ZrSi2 [Cmcm], Si-site Rh, most favorable crystallographically distinct site, rich conditions limited only by the pure elements or spontaneous vacancies, no other intermetallics or compounds included by PBEsol on r²SCAN geometries (remark: not checked against measurements) => dissolution energy of Rh from bulk Rh (Zr-rich) -1.39 eV, dissolution energy of Rh from bulk Rh (Si-rich) -0.25 eV
clean (001) face of HfO2 in the monoclinic phase, surface Hf atom (bonded to 6 O; 0.9 Å below the adsorbate-free surface's top heavy atom) beside reacted Cl2 (split into Cl (on Hf) and Cl (on O)), adsorbed at an areal density of 0.95/nm² by r²SCAN ΔSCF on r²SCAN+rVV10 geometries (remark: its lab check passed, but had no case like this; the surface is metastable, as it has a lower form; its calibration, in a metal, may not carry over; other products may be lower; less sure for a transition metal in a compound) => Hf 4f7/2 BE (vs. E_vac of the adsorbate-free surface, one-point calibration to experiment) 22.01 eV
the reaction Rh(hfac)(CO)2* → Rh(CO)2* + hfac* on Rh(211) precovered with 4.5 Si per nm², 1.78 nm² cell, hfac: hexafluoroacetylacetonate by rev-vdW-DF2 (remark: this method missed its lab check on clean surfaces' barriers; DFT didn't follow the whole path) => Ea from the adsorbed reactant 0.47 eV, TS energy vs. gas-phase reactant -2.93 eV
nitrogen dangling bond with two Ga neighbours and one Al neighbour plus an added H atom, near the interface of Si3N4 grown on the polar faces of Al0.25Ga0.75N, 1.0 Å into the Al0.25Ga0.75N from its (000-1) nitrogen-face interface with Si3N4 (interface 2) by HSE06 (remark: one site in one model; shallow levels aren't counted; a lower structure may be missing; a form with H as a separate proton is probably lower) => lowest-energy charge state over the entire Al0.25Ga0.75N bandgap 0.00 e